Relaxed structures from a DFT study of interstitial H near the interface of HfO2 on GaN(0001)

They can include metastable forms and reference structures, such as a clean host or a free molecule. Learned potentials proposed many of the starting structures, and made any amorphous part.

A periodic cell (Ga75H5Hf36N75O73, charge -1), relaxed in HSE06:
264
Lattice="11.4785 0 0 -0.4415 11.47 0 0.3635 -0.1144 23.3649" pbc="T T T"
N 6.723 0.457 0.086
N 5.761 3.449 0.146
N 2.574 4.061 0.104
N 10.266 7.909 0.102
N 0.999 10.289 0.107
N 0.59 1.699 0.239
N 8.96 2.643 0.165
N 10.979 4.762 0.222
N 4.846 6.442 0.189
N 6.987 8.673 0.226
N 4.14 9.383 0.209
N 8.008 5.675 0.292
N 1.824 7.072 0.26
N 9.344 10.979 0.302
N 3.668 1.036 0.374
Ga 0.542 8.476 0.742
Ga 8.82 9.119 0.674
Ga 8.488 0.882 0.806
Ga 7.539 3.83 0.813
Ga 4.362 4.626 0.766
Ga 9.834 6.152 0.841
Ga 5.832 10.11 0.836
Ga 2.796 10.652 0.772
Ga 0.123 0.002 0.939
Ga 5.397 1.68 0.865
Ga 2.261 2.278 0.913
Ga 10.742 2.964 0.882
Ga 1.246 5.283 0.864
Ga 6.622 6.903 0.95
Ga 3.551 7.673 0.96
N 0.507 8.441 2.732
N 8.883 9.182 2.703
N 8.467 0.798 2.765
N 5.381 1.581 2.804
N 10.675 3.047 2.842
N 7.572 3.857 2.782
N 4.436 4.622 2.761
N 1.354 5.355 2.812
N 9.774 6.148 2.798
N 5.815 10.018 2.795
N 2.725 10.713 2.763
N 0.07 -0.01 2.858
N 2.278 2.31 2.851
N 6.662 6.897 2.858
N 3.573 7.675 2.872
Ga 6.708 0.312 3.426
Ga 3.613 1.024 3.408
Ga 8.898 2.574 3.422
Ga 5.792 3.375 3.403
Ga 2.694 4.102 3.437
Ga 11.075 4.846 3.439
Ga 8.018 5.633 3.437
Ga 4.89 6.381 3.446
Ga 1.787 7.149 3.421
Ga 10.213 7.943 3.384
Ga 7.134 8.712 3.394
Ga 4.053 9.473 3.422
Ga 0.974 10.191 3.426
Ga 9.32 10.949 3.399
Ga 0.51 1.783 3.465
N 6.699 0.277 5.369
N 3.601 1.024 5.359
N 0.501 1.791 5.408
N 8.896 2.562 5.381
N 5.802 3.344 5.358
N 2.7 4.097 5.385
N 11.088 4.854 5.395
N 8.014 5.63 5.385
N 4.911 6.394 5.388
N 1.807 7.146 5.379
N 10.215 7.923 5.354
N 7.135 8.69 5.356
N 4.045 9.448 5.373
N 0.952 10.194 5.381
N 9.33 10.96 5.36
Ga 11.537 -0.001 6.002
Ga 8.464 0.771 6.001
Ga 5.367 1.546 5.972
Ga 2.276 2.299 5.99
Ga 10.659 3.073 6.031
Ga 7.573 3.842 5.996
Ga 4.47 4.608 5.988
Ga 1.373 5.365 6.024
Ga 9.781 6.145 6.014
Ga 6.685 6.912 5.997
Ga 3.575 7.667 5.997
Ga 0.489 8.416 6.022
Ga 8.894 9.184 6.018
Ga 5.812 9.957 5.993
Ga 2.717 10.714 5.999
N 8.465 0.755 7.948
N 5.369 1.527 7.913
N 2.28 2.292 7.932
N 7.582 3.834 7.946
N 4.474 4.604 7.92
N 5.805 9.945 7.938
N 2.71 10.705 7.942
N 11.54 0.007 7.954
N 10.667 3.072 7.999
N 1.379 5.352 7.982
N 9.785 6.136 7.969
N 6.689 6.91 7.951
N 3.572 7.66 7.951
N 0.485 8.402 7.977
N 8.899 9.177 7.975
Ga 5.793 3.319 8.515
Ga 4.912 6.388 8.55
Ga 6.69 0.254 8.559
Ga 3.605 1.02 8.552
Ga 0.53 1.783 8.592
Ga 8.889 2.534 8.572
Ga 2.724 4.068 8.556
Ga 11.09 4.871 8.641
Ga 8.018 5.633 8.573
Ga 1.817 7.137 8.614
Ga 7.129 8.696 8.621
Ga 4.043 9.441 8.576
Ga 0.94 10.194 8.569
Ga 9.347 10.954 8.617
Ga 10.202 7.903 8.665
N 5.784 3.316 10.43
N 6.694 0.255 10.499
N 3.62 1.004 10.486
N 8.877 2.511 10.538
N 2.759 4.034 10.49
N 8.012 5.627 10.516
N 4.904 6.386 10.484
N 4.035 9.446 10.521
N 0.933 10.185 10.499
N 0.561 1.795 10.56
N 11.092 4.866 10.627
N 1.808 7.108 10.586
N 10.199 7.888 10.627
N 7.114 8.713 10.572
N 9.361 10.956 10.565
Ga 7.528 3.833 11.005
Ga 8.44 0.696 11.148
Ga 5.391 1.55 11.099
Ga 10.659 3.049 11.072
Ga 4.507 4.601 11.108
Ga 6.678 6.905 11.09
Ga 3.595 7.661 11.127
Ga 2.689 10.7 11.1
Ga 11.567 -0.01 11.2
Ga 2.358 2.274 11.155
Ga 1.446 5.264 11.158
Ga 0.488 8.436 11.172
Ga 5.774 9.997 11.216
Ga 9.723 6.124 11.349
Ga 8.887 9.184 11.322
O 7.431 3.741 12.836
O 5.355 1.49 12.904
O 10.536 2.818 12.919
O 4.669 4.535 12.938
O 6.492 6.867 12.924
H 8.884 9.267 12.871
O 2.546 10.86 12.927
O 0.318 0.088 13.01
O 1.89 5.098 12.963
O 3.559 7.773 12.975
O 0.734 8.52 13.036
O 8.313 0.633 13.065
O 2.536 2.258 13.111
O 5.633 10.101 13.084
O 9.451 6.094 13.163
Hf 8.712 2.521 13.823
Hf 1.725 6.941 13.862
Hf 4.044 0.689 14.049
Hf 0.556 1.85 14.017
Hf 5.362 8.216 14.008
Hf 6.487 5.146 14.184
Hf 3.401 3.921 14.348
Hf 1.276 10.022 14.485
Hf 7.084 11.104 14.712
O 7.089 9.02 14.816
O 4.962 6.433 14.869
O 8.502 4.099 15.026
O 0.131 6.306 14.986
Hf 9.556 5.982 15.119
O 1.17 0.467 15.293
O 10.346 1.853 15.292
O 1.494 3.198 15.323
O 5.468 3.774 15.254
O 2.646 5.608 15.336
O 5.658 0.355 15.413
O 2.119 8.158 15.363
O 2.96 10.677 15.391
O 7.755 1.659 15.481
O 3.763 2.112 15.541
H 10.658 4.303 15.493
O 7.472 6.284 15.615
O 11.339 9.69 15.85
O 4.634 8.708 15.94
O 8.736 10.685 15.853
O 9.621 7.745 16.341
Hf 0.855 4.912 16.351
Hf 3.77 6.996 16.447
Hf 10.967 0.063 16.565
Hf 5.926 2.221 16.586
Hf 7.899 8.775 16.617
Hf 9.357 3.053 16.786
Hf 4.32 10.572 16.891
O 6.432 10.227 17.042
Hf 2.509 2.189 17.24
O 9.233 5.145 17.179
O 5.085 5.578 17.207
O 7.371 3.345 17.41
Hf 11.361 8.395 17.435
O 2.502 4.272 17.453
O 0.815 1.241 17.654
O 11.244 3.756 17.704
Hf 7.141 5.458 17.652
O 0.326 6.347 17.694
O 3.452 0.46 17.904
O 9.836 1.413 17.93
O 7.039 7.505 17.994
O 1.705 8.911 18.007
O 5.949 0.731 18.158
O 4.441 2.794 18.162
O 10.624 10.212 18.189
O 3.335 6.803 18.497
Hf 4.012 4.827 18.731
O 4.513 9.647 18.704
O 8.251 9.552 18.717
Hf 10.319 5.474 18.906
Hf 6.436 10.515 19.108
Hf 11.397 2.225 19.219
O 10.268 7.626 19.224
O 6.012 4.792 19.306
O 8.345 5.779 19.308
O 1.986 2.686 19.392
Hf 2.891 8.693 19.516
Hf 4.364 1.102 19.665
O 9.934 3.619 19.732
Hf 7.977 7.676 19.845
Hf 9.706 10.46 19.955
O 8.404 0.183 20.378
O 11.434 0.544 20.388
O 2.571 10.5 20.42
O 6.461 8.964 20.493
O 5.796 0.022 20.654
O 5.596 2.458 20.738
O 1.498 5.087 20.834
O 1.47 7.698 20.827
O 4.012 4.72 20.906
O 4.061 7.679 21.012
O 11.353 9.746 21.039
O 10.236 5.829 21.132
O 9.117 8.803 21.142
Hf 6.166 4.409 21.202
O 2.984 1.399 21.29
O 11.612 2.868 21.331
O 6.87 6.497 21.326
Hf 10.935 7.769 21.292
Hf 2.07 3.27 21.402
O 7.923 3.35 21.372
Hf 7.144 1.31 21.473
Hf 1.155 11.233 21.501
Hf 9.959 3.903 21.747
Hf 2.729 6.341 21.665
Hf 5.736 8.037 22.066
H 3.961 1.022 22.722
H 8.243 5.801 22.67
H 9.775 10.921 22.657

A periodic cell (Ga75H5Hf36N75O73, charge -1), relaxed in HSE06:
264
Lattice="11.4785 0 0 -0.4415 11.47 0 0.3635 -0.1144 23.3649" pbc="T T T"
N 6.735 0.473 0.085
N 5.774 3.485 0.14
N 2.586 4.089 0.121
N 10.275 7.92 0.075
N 1.009 10.305 0.103
N 8.975 2.663 0.174
N 10.989 4.777 0.224
N 4.858 6.47 0.206
N 7.002 8.692 0.223
N 4.151 9.406 0.204
N 0.604 1.739 0.26
N 8.013 5.695 0.304
N 1.835 7.087 0.284
N 9.355 11 0.285
N 3.675 1.064 0.374
Ga 0.543 8.488 0.732
Ga 8.838 9.136 0.655
Ga 8.499 0.901 0.807
Ga 7.553 3.852 0.819
Ga 4.375 4.656 0.774
Ga 9.84 6.169 0.829
Ga 5.837 10.127 0.832
Ga 2.809 10.675 0.772
Ga 0.131 0.032 0.923
Ga 5.409 1.709 0.851
Ga 2.273 2.305 0.935
Ga 10.749 2.991 0.901
Ga 1.247 5.301 0.881
Ga 6.634 6.921 0.964
Ga 3.562 7.706 0.965
N 0.499 8.468 2.729
N 8.877 9.208 2.692
N 0.063 0.018 2.845
N 8.462 0.822 2.764
N 5.377 1.61 2.797
N 7.564 3.884 2.787
N 4.428 4.648 2.767
N 1.346 5.379 2.826
N 9.767 6.173 2.794
N 5.811 10.043 2.792
N 2.721 10.742 2.762
N 2.276 2.338 2.868
N 10.667 3.074 2.856
N 6.656 6.926 2.868
N 3.567 7.703 2.878
Ga 6.7 0.338 3.421
Ga 3.611 1.051 3.414
Ga 8.887 2.599 3.424
Ga 5.782 3.401 3.406
Ga 11.065 4.876 3.445
Ga 8.011 5.66 3.439
Ga 4.881 6.408 3.449
Ga 1.778 7.177 3.42
Ga 10.203 7.97 3.376
Ga 7.129 8.742 3.394
Ga 4.048 9.501 3.422
Ga 0.965 10.22 3.418
Ga 9.315 10.974 3.391
Ga 0.502 1.806 3.467
Ga 2.688 4.131 3.451
N 10.189 7.958 5.346
N 6.677 0.307 5.364
N 3.583 1.055 5.369
N 0.477 1.818 5.409
N 8.868 2.592 5.38
N 5.775 3.377 5.362
N 2.676 4.129 5.4
N 11.065 4.886 5.401
N 7.99 5.664 5.388
N 4.888 6.419 5.39
N 1.784 7.176 5.382
N 7.112 8.723 5.357
N 4.026 9.479 5.371
N 0.932 10.231 5.375
N 9.31 10.991 5.353
Ga 11.511 0.029 6.006
Ga 8.441 0.799 5.995
Ga 5.351 1.579 5.976
Ga 2.249 2.328 5.994
Ga 10.631 3.101 6.024
Ga 7.546 3.875 5.994
Ga 4.445 4.639 6.003
Ga 1.346 5.397 6.033
Ga 9.757 6.182 6.008
Ga 6.655 6.946 5.999
Ga 3.557 7.698 5.991
Ga 0.463 8.454 6.006
Ga 8.87 9.219 6.016
Ga 5.789 9.99 5.996
Ga 2.697 10.74 6
N 8.429 0.785 7.938
N 5.347 1.565 7.918
N 2.232 2.321 7.939
N 7.539 3.877 7.94
N 4.429 4.636 7.943
N 3.544 7.694 7.941
N 5.771 9.981 7.942
N 2.682 10.73 7.946
N 11.498 0.04 7.964
N 10.619 3.099 7.985
N 1.332 5.388 8.003
N 9.747 6.18 7.961
N 6.631 6.948 7.954
N 0.446 8.451 7.955
N 8.861 9.219 7.975
Ga 3.578 1.054 8.527
Ga 5.759 3.357 8.527
Ga 6.666 0.284 8.573
Ga 0.472 1.82 8.599
Ga 8.839 2.564 8.565
Ga 2.676 4.093 8.567
Ga 11.022 4.887 8.63
Ga 7.974 5.682 8.551
Ga 4.858 6.423 8.581
Ga 1.783 7.201 8.581
Ga 7.093 8.73 8.621
Ga 4.017 9.462 8.589
Ga 0.905 10.231 8.566
Ga 9.297 10.997 8.633
Ga 10.171 7.951 8.651
N 3.593 1.048 10.448
N 6.669 0.277 10.509
N 8.792 2.549 10.502
N 5.742 3.364 10.454
N 2.669 4.058 10.526
N 7.959 5.7 10.481
N 4.819 6.414 10.534
N 1.758 7.197 10.529
N 4.011 9.452 10.54
N 0.902 10.229 10.505
N 0.476 1.824 10.573
N 10.994 4.876 10.624
N 10.166 7.952 10.609
N 7.077 8.742 10.568
N 9.297 11.008 10.593
Ga 7.508 3.906 10.976
Ga 1.332 5.369 11.011
Ga 5.359 1.574 11.083
Ga 2.276 2.252 11.131
Ga 4.437 4.613 11.118
Ga 6.619 6.948 11.093
Ga 2.684 10.745 11.054
Ga 11.512 0.02 11.173
Ga 8.393 0.764 11.237
Ga 10.55 3.06 11.165
Ga 3.511 7.697 11.222
Ga 0.448 8.48 11.178
Ga 5.751 10.021 11.233
Ga 9.666 6.19 11.306
Ga 8.837 9.223 11.326
O 7.452 4.038 12.808
O 1.82 5.503 12.788
O 5.441 1.481 12.884
O 10.113 2.532 12.892
O 6.357 6.895 12.913
H 8.828 9.314 12.878
O 2.637 10.913 12.867
O 0.308 0.067 13.008
H 0.846 3.521 13.018
O 4.442 4.431 12.998
O 2.589 2.06 13.052
O 9.444 6.28 13.107
O 3.408 7.857 13.105
O 0.661 8.588 13.081
O 5.674 10.046 13.104
O 8.181 0.664 13.165
Hf 2.627 3.98 13.841
Hf 0.27 1.915 14.004
Hf 8.244 2.598 13.982
Hf 1.572 7.059 14.042
Hf 4.08 0.807 14.054
Hf 6.149 5.116 14.09
Hf 5.299 8.257 14.06
Hf 1.162 10.355 14.244
Hf 7.123 11.029 14.809
O 0.037 5.916 14.937
O 4.898 6.441 14.886
O 7.062 8.919 14.919
O 6.386 3.343 14.992
O 9.316 3.885 15.044
Hf 9.436 5.978 15.021
O 1.227 0.589 15.245
O 2.619 5.488 15.226
O 1.385 3.158 15.34
O 2.929 10.664 15.292
O 5.669 0.338 15.425
O 10.408 1.668 15.472
O 7.435 5.89 15.498
O 3.919 2.264 15.56
O 7.877 1.494 15.744
O 0.008 9.705 15.762
O 1.856 7.747 15.87
O 8.832 10.601 15.857
O 4.466 8.623 15.973
O 9.669 7.687 16.23
Hf 0.927 4.884 16.466
Hf 3.728 6.823 16.481
Hf 11.105 0.029 16.59
Hf 5.949 2.166 16.622
Hf 8.054 8.829 16.668
Hf 4.284 10.513 16.83
Hf 9.336 2.852 16.901
O 6.433 10.198 16.995
O 9.27 5.079 17.148
O 5.102 5.323 17.117
Hf 2.604 2.19 17.186
Hf 0.088 8.345 17.294
O 7.41 3.278 17.517
O 2.553 4.306 17.46
O 11.249 3.65 17.581
Hf 7.164 5.367 17.612
O 0.946 1.18 17.684
O 0.357 6.299 17.753
O 3.517 0.441 17.852
O 7.141 7.428 17.896
O 9.947 1.245 18.052
O 10.669 10.072 18.126
O 6.022 0.716 18.204
O 4.458 2.743 18.204
O 1.712 8.971 18.171
O 3.462 6.752 18.537
O 8.263 9.535 18.695
O 4.537 9.647 18.679
Hf 4.059 4.747 18.794
Hf 10.289 5.446 18.879
Hf 6.448 10.486 19.081
Hf 11.497 2.185 19.225
O 10.253 7.556 19.209
O 6.027 4.801 19.322
O 8.338 5.71 19.306
O 2.039 2.744 19.386
Hf 2.978 8.665 19.569
Hf 4.402 1.03 19.672
O 10.001 3.57 19.686
Hf 8.007 7.627 19.81
Hf 9.768 10.433 19.888
O 8.444 0.13 20.375
O 11.509 0.507 20.378
O 6.477 8.895 20.439
O 2.68 10.491 20.448
O 5.833 -0.04 20.669
O 5.63 2.409 20.741
O 1.539 5.07 20.873
O 1.521 7.669 20.858
O 4.058 4.669 20.953
O 11.406 9.706 20.985
O 10.245 5.787 21.13
O 4.102 7.641 21.055
O 9.148 8.794 21.091
Hf 6.214 4.364 21.217
Hf 10.96 7.735 21.24
O 2.991 1.379 21.267
O 11.648 2.838 21.324
O 7.966 3.304 21.35
O 6.913 6.468 21.343
Hf 2.105 3.254 21.431
Hf 7.187 1.255 21.451
Hf 1.205 11.181 21.485
Hf 9.994 3.87 21.724
Hf 2.767 6.312 21.715
Hf 5.793 8.02 22.066
H 9.768 10.952 22.638
H 3.961 1.046 22.722
H 8.249 5.809 22.679

A periodic cell (Ga75H4Hf36N75O73), relaxed in r2SCAN:
263
Lattice="11.4785 0 0 -0.4415 11.47 0 0.3635 -0.1144 23.3649" pbc="T T T"
N 6.72 0.453 0.091
N 8.951 2.639 0.137
N 5.768 3.436 0.123
N 2.571 4.056 0.091
N 10.264 7.908 0.084
N 0.999 10.285 0.102
N 0.591 1.69 0.203
N 10.979 4.759 0.196
N 4.852 6.433 0.166
N 1.824 7.069 0.246
N 6.99 8.674 0.209
N 4.141 9.381 0.196
N 8.01 5.673 0.277
N 9.343 10.978 0.293
N 3.669 1.031 0.368
Ga 0.541 8.473 0.733
Ga 8.819 9.119 0.672
Ga 8.486 0.879 0.802
Ga 7.54 3.828 0.81
Ga 4.365 4.618 0.753
Ga 9.836 6.15 0.831
Ga 5.833 10.11 0.834
Ga 2.798 10.646 0.768
Ga 0.119 -0.001 0.937
Ga 5.397 1.675 0.873
Ga 2.26 2.271 0.905
Ga 10.737 2.959 0.86
Ga 1.245 5.282 0.856
Ga 6.624 6.903 0.942
Ga 3.553 7.665 0.949
N 4.439 4.618 2.748
N 0.507 8.439 2.723
N 8.883 9.181 2.697
N 8.468 0.798 2.761
N 5.382 1.581 2.807
N 2.277 2.307 2.842
N 10.674 3.044 2.824
N 7.573 3.857 2.775
N 1.354 5.352 2.803
N 9.775 6.146 2.788
N 6.663 6.896 2.85
N 5.817 10.017 2.792
N 2.727 10.712 2.757
N 0.07 -0.009 2.851
N 3.576 7.671 2.861
Ga 6.71 0.311 3.43
Ga 3.613 1.022 3.409
Ga 8.899 2.573 3.421
Ga 5.794 3.374 3.405
Ga 2.697 4.1 3.432
Ga 11.074 4.843 3.433
Ga 8.019 5.633 3.434
Ga 4.891 6.377 3.443
Ga 1.788 7.147 3.413
Ga 10.214 7.942 3.38
Ga 7.134 8.711 3.393
Ga 4.055 9.47 3.42
Ga 0.975 10.189 3.42
Ga 9.318 10.949 3.397
Ga 0.508 1.785 3.462
N 6.701 0.28 5.375
N 3.606 1.024 5.361
N 0.5 1.792 5.405
N 8.896 2.565 5.382
N 5.805 3.346 5.361
N 2.704 4.097 5.383
N 11.086 4.853 5.393
N 8.013 5.631 5.384
N 4.913 6.392 5.388
N 1.808 7.145 5.371
N 10.214 7.924 5.351
N 7.134 8.691 5.356
N 4.047 9.448 5.372
N 0.955 10.195 5.376
N 9.329 10.964 5.358
Ga 11.538 -0.003 5.997
Ga 8.466 0.775 6.009
Ga 5.371 1.551 5.98
Ga 2.278 2.297 5.984
Ga 10.658 3.072 6.036
Ga 7.574 3.845 6
Ga 4.474 4.607 5.995
Ga 1.373 5.366 6.015
Ga 9.779 6.146 6.015
Ga 6.686 6.914 6
Ga 3.576 7.668 5.994
Ga 0.492 8.416 6.015
Ga 8.894 9.188 6.014
Ga 5.812 9.96 5.996
Ga 2.72 10.713 6.001
N 5.377 1.539 7.929
N 2.282 2.286 7.926
N 4.48 4.603 7.936
N 5.806 9.953 7.946
N 2.716 10.706 7.949
N 11.543 0 7.951
N 8.469 0.764 7.964
N 10.666 3.068 8.01
N 7.583 3.842 7.955
N 1.377 5.354 7.976
N 9.778 6.14 7.975
N 6.687 6.917 7.96
N 3.57 7.663 7.951
N 0.489 8.401 7.971
N 8.898 9.187 7.972
Ga 5.807 3.326 8.542
Ga 2.716 4.065 8.54
Ga 6.695 0.26 8.571
Ga 3.612 1.022 8.552
Ga 0.535 1.77 8.585
Ga 8.883 2.545 8.592
Ga 11.088 4.873 8.633
Ga 8.011 5.637 8.586
Ga 4.908 6.397 8.552
Ga 1.817 7.137 8.614
Ga 7.132 8.706 8.621
Ga 4.048 9.439 8.584
Ga 0.943 10.19 8.568
Ga 9.352 10.96 8.624
Ga 10.204 7.916 8.652
N 6.703 0.268 10.518
N 3.636 1.006 10.492
N 5.807 3.334 10.479
N 2.74 4.024 10.475
N 7.995 5.642 10.541
N 4.893 6.399 10.493
N 4.048 9.44 10.54
N 0.942 10.174 10.503
N 0.571 1.766 10.553
N 8.869 2.535 10.575
N 11.08 4.867 10.627
N 1.805 7.103 10.592
N 10.198 7.914 10.609
N 7.12 8.735 10.579
N 9.369 10.965 10.577
Ga 10.681 3.036 11.048
Ga 5.398 1.558 11.12
Ga 2.355 2.264 11.146
Ga 7.541 3.86 11.089
Ga 4.478 4.608 11.062
Ga 1.434 5.259 11.148
Ga 6.664 6.94 11.091
Ga 2.696 10.699 11.087
Ga 11.579 -0.032 11.22
Ga 8.455 0.709 11.16
Ga 3.58 7.664 11.159
Ga 0.486 8.429 11.178
Ga 5.781 10.011 11.223
Ga 9.724 6.157 11.308
Ga 8.891 9.196 11.339
O 5.381 1.529 12.934
O 10.616 2.696 12.872
O 4.562 4.544 12.905
O 6.396 6.967 12.925
H 8.863 9.294 12.884
O 2.571 10.83 12.917
O 0.363 -0.026 13.047
O 7.523 3.856 12.992
O 1.856 5.059 12.956
O 3.489 7.786 13.02
O 8.369 0.655 13.081
O 2.536 2.208 13.105
O 9.424 6.275 13.108
O 0.693 8.469 13.055
O 5.636 10.174 13.115
Hf 8.822 2.558 13.839
Hf 1.671 6.878 13.871
Hf 4.064 0.659 14.038
Hf 0.574 1.76 14.031
Hf 6.225 5.202 14.076
Hf 5.289 8.307 14.056
Hf 3.315 3.853 14.337
Hf 1.285 9.999 14.465
Hf 7.087 11.145 14.677
O 4.926 6.518 14.905
O 7.05 9.035 14.888
O 9.497 4.001 15.036
O 0.069 6.037 14.956
Hf 9.483 6.076 15.031
O 5.343 3.782 15.234
O 1.288 0.431 15.331
O 10.417 1.685 15.322
O 1.44 3.186 15.31
O 2.654 5.578 15.323
O 5.693 0.394 15.435
O 1.999 8.075 15.426
O 3.022 10.6 15.352
O 7.796 1.789 15.467
O 3.717 2.055 15.546
O 7.466 5.84 15.509
O 11.319 9.678 15.821
O 8.72 10.752 15.856
O 4.582 8.708 16.015
O 9.582 7.754 16.276
Hf 0.902 4.873 16.418
Hf 3.701 7.006 16.493
Hf 11.02 0.045 16.561
Hf 5.853 2.245 16.593
Hf 7.97 8.947 16.677
Hf 9.298 2.951 16.844
Hf 4.321 10.583 16.92
O 6.403 10.248 17.094
O 9.245 5.124 17.17
O 5.07 5.614 17.221
Hf 2.496 2.149 17.254
O 7.336 3.358 17.377
Hf 11.388 8.389 17.417
O 2.518 4.275 17.455
O 11.222 3.676 17.566
Hf 7.135 5.451 17.637
O 0.826 1.183 17.692
O 0.347 6.344 17.691
O 3.448 0.453 17.913
O 7.119 7.505 17.889
O 9.838 1.337 17.973
O 1.708 8.94 18.006
O 4.426 2.803 18.149
O 5.949 0.774 18.183
O 10.608 10.165 18.186
O 3.299 6.803 18.537
O 8.232 9.603 18.736
O 4.497 9.683 18.743
Hf 4.019 4.836 18.755
Hf 10.291 5.492 18.878
Hf 11.403 2.216 19.226
O 10.245 7.625 19.182
Hf 6.423 10.56 19.153
O 6.015 4.776 19.297
O 8.325 5.776 19.305
O 1.964 2.704 19.377
Hf 2.879 8.726 19.542
Hf 4.356 1.105 19.705
O 9.948 3.627 19.677
Hf 7.965 7.684 19.815
Hf 9.703 10.485 19.96
O 8.392 0.208 20.41
O 11.431 0.559 20.396
O 2.568 10.535 20.439
O 6.447 8.959 20.469
O 5.777 0.034 20.703
O 5.579 2.475 20.74
O 1.497 5.093 20.799
O 1.45 7.716 20.821
O 4.02 4.745 20.913
O 4.051 7.704 21.01
O 11.344 9.761 21.044
O 10.221 5.838 21.116
O 9.105 8.807 21.117
Hf 6.162 4.439 21.212
O 2.966 1.432 21.284
O 11.592 2.877 21.318
O 7.924 3.378 21.337
O 6.867 6.507 21.297
Hf 10.918 7.777 21.286
Hf 2.047 3.285 21.424
Hf 7.136 1.346 21.507
Hf 1.142 11.252 21.532
Hf 2.718 6.357 21.648
Hf 9.943 3.915 21.727
Hf 5.736 8.046 22.065
H 9.768 10.925 22.644
H 3.981 1.018 22.715
H 8.252 5.801 22.653
